DFT results

1. AlCu<sub>2</sub>Ti<sub>3</sub> (Pmmn, orthorhombic): MACE-MPA-0 (machine-learned potential) formation energy per atom -0.19 eV/atom
2. AgMo (Cmmm, orthorhombic), +1.5% shear strain between [010] and [100]: PET-MAD-S 1.6 (machine-learned potential) (remark: without LO-TO splitting) top zone-centre optical mode 183 cm^-1
3. NbNa<sub>3</sub>O<sub>8</sub> (I-42m, tetragonal): PBE0@PBE calculated direct band gap 5.849 eV
4. Ni<sub>5</sub>Lu (P6/mmm, hexagonal), -1% uniaxial strain along [1-100]: PBEsol N(E) within ~0.2 eV of E<sub>F</sub> 1.044 states/eV per atom, spin polarisation in the vicinity of the Fermi level -34.25 %, maximum site-projected spin moment 0.376 μB
5. Zn<sub>4</sub>CdTe<sub>5</sub> (I-4m2, tetragonal), at 2 GPa: PBE+D4 V/N 28.7 Å³ per atom
6. NbAuK<sub>2</sub>O<sub>4</sub> (P-6m2, hexagonal): PBEsol calculated energy gap 0.00 eV
7. Hf<sub>4</sub>Se<sub>7</sub>Te (Pm, monoclinic), +3% biaxial strain in the (001) plane: PET-OMAD-S+D3(BJ) (machine-learned potential) energy difference ΔE with respect to the unstrained lattice 14.59 meV per atom, average in-plane normal stress (+ tensile, − compressive) 3.279 GPa
8. W<sub>2</sub>InCuO<sub>8</sub> (P2, monoclinic), +2% uniaxial strain along [001], other dimensions held: PBEsol (remark: doubtful) m<sub>e</sub>* 2.16 m_e
9. zincite (ZnO): GW (G₀W₀@LDA) calculated direct band gap 2.198 eV [expt.: band gap = 3.4 eV (0 K)]
10. CoFe<sub>6</sub>Mn (P4/mmm, tetragonal), P4/mmm order with 100% unlike pairs: PBE N(E) within ~0.4 eV of E<sub>F</sub> 0.971 states/eV per atom, spin polarisation in the vicinity of the Fermi level 26.96 %, maximum site-projected spin moment 2.373 μB, energy relative to the P4/mmm ordering with 0% unlike pairs 7.146 meV per atom
11. ZnGeAs<sub>2</sub> (P-4m2, tetragonal): r2SCAN elastic-constant Debye temperature T<sub>D</sub> 327.6 K [expt.: ZnGeAs2 (I-42d): Debye temperature = 263 K (from elastic constants)]
12. Al<sub>2</sub>Ga<sub>2</sub>La<sub>3</sub>Cl (Cm, monoclinic), +1.6% uniaxial strain along [010], other dimensions held: MACE-MPA-0 (machine-learned potential) energy difference ΔE with respect to the unstrained lattice 1.879 meV per atom, uniaxial stress σ (positive in tension) 1.498 GPa